Simulation summary

We ran DFT-HSE06 on N occupying the oxygen site in amorphous 1:3:2 In-Ga-Zn oxide (at an O site originally bonded to Ga at 1.86 Å, Ga at 1.87 Å, Ga at 2.19 Å, In at 2.30 Å) (remark: a learned potential made the glass; not checked against measurements, and a related check on crystals missed; a single hole may be bound too weakly; one site in one model; includes a lasting rearrangement of the glass) and found that its effective correlation energy U is -0.72 eV. When H interstitial near the Si3N4–Si(001) interface (0.3 Å into the Si from interface 2, bonded to 1 N at charge +1, bonded to 1 Si at charge -1) is calculated with DFT-r2SCAN (remark: one site in one model; the H stays a proton, with its electrons on the stack's own atoms; the same calculation in HSE06 missed its lab check), the effective correlation energy U (charge 0) is -0.56 eV. We ran DFT-r2SCAN on an N vacancy near the SiO2/Si3N4 interface (0.7 Å into the amorphous Si3N4 from interface 1, at a site bonded to 3 Si) (remark: one site in one model; the defect moves or rebonds away from this site; the same calculation in HSE06 missed its lab check) and found that its effective correlation energy U (charge 0) is -0.46 eV. When V_O near the m-ZrO2(001)/a-SiO2 interface (1.5 Å into the monoclinic ZrO2 from interface 1, at a site bonded to 3 Zr) is calculated with TASK (remark: one site in one model; the same calculation in HSE06 missed its lab check), the effective correlation energy U (charge 0) is 0.80 eV and the effective correlation energy U (charge -1) is 0.66 eV. We ran DD-PBE0 on interstitial O in amorphous In-Ga-Zn oxide (In:Ga:Zn = 2:1:3) (at a site where it rests at charge 0 as a peroxide ion, with O bonded to Zn at 2.14 Å, In at 2.27 Å, In at 2.34 Å, and O bonded to Zn at 2.06 Å, Zn at 2.07 Å, Ga at 2.23 Å) (remark: a learned potential made the glass; not checked against measurements, and a related check on crystals missed; a single hole may be bound too weakly; one site in one model; includes a lasting rearrangement of the glass) and found that its effective correlation energy U is -1.04 eV. We ran DD-PBE0 on oxygen interstitial (O_i) in amorphous InGaZnO4 (at a site where it rests at charge 0 as a peroxide ion, with O bonded to In at 2.24 Å, In at 2.25 Å, In at 2.30 Å, and O bonded to Ga at 2.09 Å, Ga at 2.32 Å) (remark: a learned potential made the glass; not checked against measurements, and a related check on crystals missed; a single hole may be bound too weakly; one site in one model) and found that its effective correlation energy U is -0.17 eV. We ran HISS on V_O near the m-HfO2(001)/a-SiO2 interface (0.6 Å into the amorphous SiO2 from interface 2, at a site bonded to 1 Hf + 1 Si) (remark: one site in one model; not converged with the cell's size; the same calculation in HSE06 missed its lab check) and found that its effective correlation energy U (charge +1) is -0.85 eV. We ran HISS on a Ga vacancy near the interface of Al2O3 on GaN(0001) (3.4 Å into the GaN from interface 1, the Ga face, (0001), of GaN against Al2O3, at a site bonded to 4 N) (remark: one site in one model; the defect moves or rebonds away from this site; includes a wider rearrangement of the stack; the same calculation in HSE06 missed its lab check) and found that its effective correlation energy U (charge 0) is 0.73 eV. We ran HISS on interstitial O in amorphous In-Zn oxide (In:Zn = 5:1) (at a site where it rests at charge 0 as a peroxide ion, with O bonded to In at 2.12 Å, In at 2.19 Å, and O bonded to In at 2.18 Å, In at 2.42 Å) (remark: a learned potential made the glass; not checked against measurements, and a related check on crystals missed; a single hole may be bound too weakly; one site in one model) and found that its effective correlation energy U is -1.40 eV. We ran HISS on one N atom replacing one O atom in amorphous Ga-Zn oxide (Ga:Zn atomic ratio 1:5) (at an O site originally bonded to Zn at 1.88 Å, Zn at 1.90 Å, Ga at 1.98 Å) (remark: a learned potential made the glass; not checked against measurements, and a related check on crystals missed; a single hole may be bound too weakly; one site in one model; includes a lasting rearrangement of the glass) and found that its effective correlation energy U is 0.03 eV. We ran DFT-HSE06 on H_i near the a-HfO2/a-InGa3Zn2O8 interface (3.4 Å into the amorphous HfO2 from interface 2, bonded to 1 O at charge +1, bonded to 2 Hf at charge -1) (remark: one site in one model; this method missed its lab check) and found that its effective correlation energy U (charge 0) is -3.24 eV. We ran HISS on an O vacancy near the interface of amorphous ZrO2 on amorphous Al2O3 (0.5 Å into the amorphous Al2O3 from interface 2, at a site bonded to 2 Al + 1 Zr) (remark: one site in one model; a nearby site is lower; a lower state of another sort isn't counted; a lower structure may be missing; the same calculation in HSE06 missed its lab check) and found that its effective correlation energy U (charge +1) is 0.29 eV. We ran TASK on a near-interface sulfur vacancy in the hBN/monolayer MoS2 heterostructure (1.5 Å into the monolayer MoS2 from interface 2, at a site bonded to 3 Mo) (remark: one site in one model; includes a wider rearrangement of the stack; not converged with the cell's size; a broken-symmetry spin state; the same calculation in HSE06 missed its lab check) and found that its effective correlation energy U (charge 0) is 1.49 eV and its effective correlation energy U (charge -1) is 0.74 eV. When amorphous indium gallium zinc oxide (In:Ga:Zn = 4:1:1 in atomic ratio) with interstitial oxygen (at a site where it rests at charge 0 as a peroxide ion, with O bonded to Zn at 2.08 Å, In at 2.16 Å, and O bonded to In at 2.18 Å, In at 2.31 Å, Zn at 2.36 Å) is calculated with DD-PBE0 (remark: a learned potential made the glass; not checked against measurements, and a related check on crystals missed; a single hole may be bound too weakly; one site in one model), the effective correlation energy U is -0.86 eV. When an O vacancy close to the interface of polar 4H-SiC surfaces with nitrided SiO2 (3.9 Å into the amorphous SiO2 from interface 1, the Si face, (0001), of 4H-SiC against nitrided SiO2, at a site bonded to 2 Si) is calculated with DFT-HSE06 (remark: one site in one model; this method missed its lab check), the effective correlation energy U (charge 0) is 3.46 eV. We ran DD-PBE0 on N on O's site in amorphous In-Ga-Zn oxide (In:Ga:Zn = 2:3:1) (at an O site originally bonded to Ga at 1.84 Å, Ga at 1.85 Å, In at 2.16 Å) (remark: a learned potential made the glass; not checked against measurements, and a related check on crystals missed; a single hole may be bound too weakly; one site in one model) and found that its effective correlation energy U is 1.00 eV. We ran DFT-r2SCAN on oxygen interstitial defect in a-In-Ga-O, In/Ga = 2/1 (at a site where it rests at charge 0 as a peroxide ion, with O bonded to In at 2.12 Å, In at 2.19 Å, and O bonded to In at 2.22 Å, In at 2.25 Å, In at 2.35 Å) (remark: a learned potential made the glass; not checked against measurements, and a related check on crystals missed; a single hole may be bound too weakly; one site in one model) and found that its effective correlation energy U is -0.85 eV. We ran TASK on As on Ga's site near the interface of Al2O3 on As-terminated In0.5Ga0.5As(001) (2.2 Å into the In0.5Ga0.5As from interface 2, the lower As-terminated (001) face of In0.5Ga0.5As against Al2O3, at a site bonded to 4 As) (remark: one site in one model; includes a wider rearrangement of the stack; the same calculation in HSE06 missed its lab check) and found that its effective correlation energy U (charge +1) is 0.07 eV. When a near-interface O vacancy in a-Al2O3/β-Ga2O3(-201) (0.8 Å into the β-Ga2O3 from interface 2, at a site bonded to 3 Ga) is calculated with TASK (remark: one site in one model; includes a wider rearrangement of the stack; the same calculation in HSE06 missed its lab check), the effective correlation energy U (charge +1) is -0.63 eV. When a +2 charged peroxide defect (self-trapped holes) in amorphous indium gallium zinc oxide (In:Ga:Zn = 2:1:1) (on atoms within a few Å of an O site at the top of the valence band, originally bonded to Zn at 1.98 Å, In at 2.15 Å, In at 2.17 Å, In at 2.32 Å) is calculated with DFT-r2SCAN (remark: a learned potential made the glass; not checked against measurements, and a related check on crystals missed; a single hole may be bound too weakly; one site in one model; a lower form of another sort isn't counted; the holes would rather be in the valence band), the effective correlation energy U is -0.93 eV. When a Si DB backed by three Si atoms near the Si(001)/HfO2 interface (0.7 Å into the Si from interface 2, the lower (001) face of Si against HfO2) is calculated with TASK (remark: one site in one model; the same calculation in HSE06 failed its lab check), the effective correlation energy U (charge 0) is 0.36 eV. We ran HSE06 (relaxed in HSE06) on oxygen interstitial defect in a-In-Ga-O, In/Ga = 1/2 (at a site where it rests at charge 0 as a peroxide ion, with O bonded to Ga at 1.95 Å, In at 2.25 Å, and O bonded to Ga at 1.97 Å, In at 2.30 Å) (remark: a learned potential made the glass; not checked against measurements, and a related check on crystals missed; one site in one model; includes a lasting rearrangement of the glass; a lower form of another sort isn't counted) and found that its effective correlation energy U is -0.91 eV. When N on O's site in amorphous In2O3 (at an O site originally bonded to In at 2.12 Å, In at 2.15 Å, In at 2.17 Å, In at 2.47 Å) is calculated with HSE06 (relaxed in HSE06) (remark: a learned potential made the glass; not checked against measurements, and a related check on crystals missed; one site in one model; includes a lasting rearrangement of the glass), the effective correlation energy U is -0.64 eV. When an O vacancy near the interface of amorphous HfO2 on amorphous InGaZnO4 (2.4 Å into the amorphous InGaZnO4 from interface 1, at a site bonded to 1 Ga + 2 In + 1 Zn) is calculated with HISS (remark: one site in one model; includes a wider rearrangement of the stack; not converged with the cell's size; a lower structure may be missing; the same calculation in HSE06 missed its lab check), the effective correlation energy U (charge +1) is -1.67 eV.